With r2SCAN+rVV10, we obtain for TeO$_{2}$ (100) (P4$_{1}$2$_{1}$2) covered by Al$_{2}$O$_{3}$ (01-12) (R-3c) a work of separation (WoS) of 0.76 J m-2, a shortest distance across the interface of 1.87 Å and a dipole potential step across the interface of 0.62 eV. With r2SCAN+rVV10 with HSE06 band edges, we obtain for a Sr$_{2}$B$_{2}$O$_{5}$ (001) (P2$_{1}$/c)/CdZnTe$_{2}$ (100) (P-4m2) [zincblende (110)] junction a valence band offset of the film with respect to the substrate of -2.16 eV and a conduction band offset of the film with respect to the substrate of 2.48 eV. With r2SCAN+rVV10, we obtain for the interface between Pt (111) and ScPO$_{4}$ (100) (zircon structure) an equilibrium interface separation d$_{eq}$ of 2.12 Å. Calculations on HfS$_{3}$/MoS$_{2}$ bilayer with HSE06 with r2SCAN's spin-orbit shift yield a calculated band gap E$_{g}$ of the bottom layer of 2.074 eV and a calculated band gap E$_{g}$ of the top layer of 1.937 eV. Calculations on Zn(0001) on KCl(001) (rock salt structure) with r2SCAN+rVV10 with HSE06 band edges yield an E$_{c}$ − E$_{F}$ at the interface of 3.02 eV. Calculations on the interface between Au (001) and Nb-ended NbB$_{2}$ (0001) (aluminium diboride structure) with r2SCAN+rVV10 yield an interfacial cleavage energy of 3.94 J m-2, a work of adhesion (lesser of the work of separation and twice the metal surface energy) of 2.79 J m-2, an equilibrium wetting angle θ$_{eq}$ of 0 degrees and an equilibrium interface separation d$_{eq}$ of 2.17 Å. With r2SCAN+rVV10 with dielectric-dependent hybrid r2SCAN band edges, we obtain for a CuBr (100) (F-43m)/AlAs (100) (F-43m) junction, fit 2 (remark: not checked against measurements) a valence band offset of the film with respect to the substrate of 0.19 eV and a conduction band offset of the film with respect to the substrate of 0.63 eV. Calculations on AlGaSb$_{2}$ (001) covered by PdSb with DFT (r2SCAN) yield an interfacial energy of 0.64 J m-2. Calculations on AlAs (110) (F-43m) covered by MoS$_{2}$ (0001) (R3m) with r2SCAN+rVV10 yield a work of separation (WoS) of 0.25 J m-2, a shortest distance across the interface of 3.44 Å and a dipole potential step across the interface of 0.14 eV. With r2SCAN+rVV10, we obtain for monolayer MoSSe (Se side down) on VTe2 an unrelaxed work of separation W$_{sep}$ of 0.290 J m-2, an interfacial separation d$_{int}$ of 3.659 Å, a work function Φ of the contact of 4.832 eV and a vacuum level (VL) shift due to the added sheet of 0.748 eV. Calculations on Rh (100) (Fm-3m) covered by CaZrO$_{3}$ (100) (Pnma) with r2SCAN+rVV10 (remark: this method missed its lab check) yield a bulk static dielectric constant of the film material along the film normal of 28.4 and an optical permittivity ε$_{opt}$ of the film material (bulk crystal, along the film normal) of 4.32. With r2SCAN+rVV10, we obtain for ZrO$_{2}$ (111) (Fm-3m) covered by HfS$_{2}$ (0001) (P-3m1) a work of separation (WoS) of 0.44 J m-2, a shortest distance across the interface of 3.28 Å and a dipole potential step across the interface of -0.58 eV. With r2SCAN+rVV10 with HSE06 band edges, we obtain for an InVO$_{4}$ (011) (Cmcm)/InS (101) (Pnnm) junction a valence band offset of the film with respect to the substrate of -2.81 eV and a conduction band offset of the film with respect to the substrate of -0.05 eV. Calculations on WS$_{2}$/SnSe bilayer with r2SCAN+rVV10 with HSE06 band edges (remark: this method failed a lab check: barrier for holes) yield a valence band offset of the bottom layer with respect to the top layer of 1.082 eV. Calculations on a-Hf$_{0.6}$Pr$_{0.4}$O$_{1.31}$N$_{0.33}$ on MoSe$_{2}$ monolayer with r2SCAN with hybrid band edges (remark: a learned potential made the glass; this method failed its lab check; 4f levels left out) yield an electron injection barrier of 2.563 eV and a hole injection barrier of 0.029 eV. Calculations on 3C-SiC (110) covered by TaIr with r2SCAN with HSE06 band edges (remark: this method failed its lab check) yield an E$_{c}$ − E$_{F}$ at the interface of 0.76 eV and an E$_{F}$ − E$_{v}$ at the interface of 1.47 eV. With DFT (r2SCAN), we obtain for Ga$_{3}$Ir on a-HfO$_{2}$ (remark: a learned potential made the glass; this method failed a lab check: effective work function on HfO₂) a gate electrode EWF of 3.816 eV. Calculations on ZnSe (110) covered by Hf$_{3}$Si$_{2}$ with r2SCAN with HSE06 band edges (remark: this method failed a lab check: a barrier's change between two contacts on one III–V crystal; this method failed a lab check: a barrier's change between two nitrides or other such compounds on Si or Ge) yield an E$_{c}$ − E$_{F}$ at the interface of 0.64 eV and an E$_{F}$ − E$_{v}$ at the interface of 1.65 eV. Calculations on NiSi on Si(001), with segregated S with r2SCAN with HSE06 band edges (remark: this method failed its lab check) yield an E$_{c}$ − E$_{F}$ at the interface of 0.42 eV and an E$_{F}$ − E$_{v}$ at the interface of 0.70 eV. Calculations on substitutional Si on the Ge site at the GaAs/Ge(001) interface (1.55 x 10^14 cm^-2) with DFT (r2SCAN) yield a segregation energy from bulk Ge of -0.07 eV and a change in ΔE$_{v}$ and ΔE$_{c}$ (GaAs − Ge) of -0.03 eV. With r2SCAN+rVV10, we obtain for the interface between Pd (111) and NiSi$_{2}$ (110) (fluorite structure) (remark: this method failed its lab check) an interfacial cleavage energy of 4.00 J m-2, a work of adhesion (lesser of the work of separation and twice the metal surface energy) of 3.78 J m-2 and an equilibrium wetting angle θ$_{eq}$ of 0 degrees. With r2SCAN+rVV10 with HSE06 band edges, we obtain for a ThO$_{2}$ (111) (Fm-3m)/Al$_{4}$C$_{3}$ (0001) (R-3m) junction a valence band offset of the film with respect to the substrate of -2.99 eV and a conduction band offset of the film with respect to the substrate of 0.90 eV. With a dielectric-dependent hybrid + spin-orbit coupling, we obtain for the Sr$_{x}$Ca$_{1-x}$HfO$_{3}$ (x = 0.5)/LaSc$_{x}$In$_{1-x}$O$_{3}$ (x = 0.5) heterojunction, (001) orientation, at the in-plane lattice constant of Sr$_{0.5}$Ca$_{0.5}$HfO$_{3}$ a valence band offset of the first layer with respect to the second layer of -0.578 eV, a calculated band gap E$_{g}$ of the first layer of 6.492 eV and a calculated band gap E$_{g}$ of the second layer of 6.474 eV. Calculations on InSb (100) (F-43m) covered by Cr (100) (Im-3m) with r2SCAN+rVV10 (remark: this method failed a lab check: work of separation) yield a work of separation (WoS) of 1.98 J m-2. With r2SCAN+rVV10, we obtain for the interface between Ta (110) and TaN (10−11) (ε-TaN structure) an equilibrium interface separation d$_{eq}$ of 1.43 Å. Calculations on Sb(0001) on N-ended TaN(10−12) (tungsten carbide structure) with r2SCAN+rVV10 yield an interfacial cleavage energy of 0.56 J m-2, a work of adhesion (lesser of the work of separation and twice the metal surface energy) of 0.56 J m-2 and an equilibrium interface separation d$_{eq}$ of 2.03 Å. Calculations on I-42d ZnSnSb2(100) on I4/mmm CaO2(001) with r2SCAN+rVV10 with HSE06 band edges yield a valence band offset of the film with respect to the substrate of 0.99 eV and a conduction band offset of the film with respect to the substrate of -3.76 eV. With r2SCAN+rVV10, we obtain for TaN (100) (Fm-3m) covered by ZrO$_{2}$ (001) (P4$_{2}$/nmc) (distorted by relaxation) (remark: an idealized interface; this method failed its lab check) a reciprocal of the frozen-ion interface capacitance per unit area of -0.2 m²/F and an excess equivalent oxide thickness Δt$_{eq}$ at fixed ionic positions of -0.1 Å. Calculations on largely disordered AlNi on a-HfO$_{2}$, with 2 O/nm² at the interface with r2SCAN with HSE06 band edges (remark: a learned potential made the glass; doubtful) yield an E$_{F}$ − E$_{v}$ at the interface of 4.128 eV. Calculations on an AlGaN$_{2}$ (010) (Pmc2$_{1}$) [wurtzite (10-10)]/AgInO$_{2}$ (01-12) (R-3m) junction with r2SCAN+rVV10 with HSE06 band edges yield a valence band offset of the film with respect to the substrate of -0.69 eV and a conduction band offset of the film with respect to the substrate of 2.08 eV. Calculations on YPtSb (100) (F-43m) covered by In (001) (I4/mmm) with r2SCAN+rVV10 (remark: this method failed a lab check: work of separation) yield a work of separation (WoS) of 1.49 J m-2. Calculations on the interface between Cu (111) and NbSi$_{2}$ (11−21) (C40 structure) with r2SCAN+rVV10 yield an interfacial cleavage energy of 3.16 J m-2, a work of adhesion (lesser of the work of separation and twice the metal surface energy) of 3.16 J m-2, an equilibrium wetting angle θ$_{eq}$ of 45 degrees and an equilibrium interface separation d$_{eq}$ of 1.85 Å.